## bare hexagonal La2O3(0001), etch step HF(g) → F (on 1 La) + H (on 1 O) (HF splitting its H-F bond, starting over La and O), A_cell = 1.20 nm²
r2SCAN+rVV10 results
remark: not checked against measurements; other bonds change too
energy of the same dissociation from the separated reactants to its lowest product found, which may be bonded otherwise than in the equation: -1.64 eV

## bare TiO2 anatase (001), etch step HCl(g) → Cl (on 1 Ti) + H (on 1 O), with the surface's Ti-O parted (HCl splitting its H-Cl bond, starting over Ti and O), 1.28 nm² slab cell
RPBE//r2SCAN+rVV10 results
remark: not checked against measurements; other bonds change too; the surface is metastable, as it has a lower form
reaction energy of the same dissociation from separated reactants to the lowest-energy product found (bonding may differ from the equation): -1.72 eV